Computed values

| crystal | symmetry | case | observed | method | remark | conduction band minimum below the vacuum level [eV] |
|---|---|---|---|---|---|---|
| Mg2Cd3STe4 | Imm2 | (100) surface, 9.0 Å slab | - | r²SCAN | - | 3.5 |
| In7GaSe8 | - | nanosheet | - | HSE06 | doubtful | 4.1 |
| Sc3GaAlN5 | Imm2 | (010) surface, 8.8 Å film | - | PBEsol | - | 3.3 |
| Ca2MnO4 | Pbam | (010) surface, 13.9 Å film | - | PBEsol | - | 2.9 |
| K2IrO4 | C2/m | (001) surface, 11.6 Å slab | - | HSE06 | doubtful | 2.8 |
| Cs4HgP2 | R-3m | (11-20) surface, 12.2 Å slab | - | PBEsol | - | 1.7 |
| silica | - | slab cut parallel to the (10-11) plane, film thickness ~14 Å | - | N12 | - | 4.5 |
| ZrTeS4 | C2/m | sheet, 5 layers | - | HSE06+D3 | - | 4.6 |
| Cs2NaScH6 | Fm-3m | (110) surface, 12.5 Å slab | - | rSCAN | - | 2.1 |
| InGa3N2As2 | Cm | (010) surface, 9.0 Å slab | - | PBEsol | - | 4.4 |
| mercuric iodide | - | neutral missing Hg atom (v_Hg) in a sheet, cell size N_atoms = 24 | - | HISS | doubtful | 4.5 |
| Sn2Se3S | - | nanosheet | - | LDA | - | 5.6 |
| CsCaInBr6 | P312 | (11-20) surface, 3.6 Å slab | - | PBEsol | - | 3.7 |
| PdNiF6 | R-3 | (11-20) surface, 9.8 Å film | - | HSE06 | - | 7.1 |
| zinc-blende AlAs | F-43m | (110) surface, 6.0 Å film | AlAs (F-43m): electron affinity = 3.5 eV (approximate value) | PBE0@PBE | - | 4.5 |
| Ga3AlN4 | Cm | (010) surface, 7.9 Å slab | - | PBE0@PBE | - | 3.1 |
| Li2Ba2ZrS5 | C2/m | (010) surface, 4.0 Å slab | - | PBEsol | - | 2.9 |
| Hf3TiS4Se4 | Pm | nanosheet, layer count 2 | - | TASK | - | 5.2 |
| Ag3PTe4 | Pmn21 | (100) surface, 8.6 Å film | - | SOGGA | - | 3.5 |
| RhClI2 | - | sheet | - | LDA | - | 4.5 |
| LuNbO4 | C2/m | (001) surface, 13.5 Å film | - | r²SCAN | - | 4.1 |
| NaBeSb | P63/mmc | (11-20) surface, 6.2 Å slab | - | PBEsol | - | 3.6 |
| Ag2TeS | Cmc21 | (110) surface, 4.1 Å slab | - | r²SCAN | - | 3.6 |
| SrCaO2 | P4/mmm | (110) surface, 17.4 Å film | - | PBEsol | - | 1.0 |
| In5GaP6 | C2 | (100) surface, 6.2 Å slab | - | r2SCAN+D3(BJ) | - | 4.4 |
| HfZrS2Se2 | Cm | nanosheet, layer count 2 | - | rev-vdW-DF2 | doubtful | 5.4 |
| MgZnSe2 | Pna21 | (100) surface, 10.6 Å film | - | r2SCAN+rVV10 | - | 3.4 |
| Ba2FeBiO6 | Fm-3m | (110) surface, 11.7 Å film | - | PBEsol | not the ground state | 4.4 |
| In2Ga2Se3Te | - | neutral missing Se atom (v_Se) (site 2 of 3) in a sheet, cell size N_atoms = 32 | - | HISS+SOC | doubtful | 4.3 |
| SrBi2O6 | P63/mcm | (10-11) surface, 8.8 Å slab | - | EV93 | - | 5.6 |
| In3NAsSb | Cm | (010) surface, 8.2 Å film | - | HSE06 | - | 4.1 |
| WMoO6 | Pm | nanosheet, thickness 1 layer | - | HSE06@PBE | doubtful | 7.0 |